{"compound": "BiSbO4", "space_group": "No. 88", "method": "LDA", "E_f [eV/atom]": -1.32}